crystal	space group	system	functional	calculated band gap [eV]
RbKAgRhH6	P3m1, trigonal	-	DFT-PBEsol	2.12
yttrium scandium indium nitride (YSc2InN4)	Pmmm, orthorhombic	-	AM05	0.60
ScAl3AsS3	Immm	-	DFT (LDA)	0.00
TbRu2B2	I4/mmm	-1.5% uniaxial strain along [110], other dimensions held	DFT (r2SCAN)	0.00
nickel niobium phosphide (NiNbP2)	P6_3/mmc, hexagonal	in the NiMoP2 lattice	hybrid DFT (HSE06)	0.00
WRu4Al3 intermetallic	I4/mmm, tetragonal	[100] axis strained uniaxially by -2.25%	hybrid DFT (HSE06)	0.00
strontium scandium tantalum oxide (Sr2ScTaO6)	R-3, rhombohedral	-	LC-ωPBE	10.66
Al4As3Sb	P-4m2	-	r2SCAN0	2.50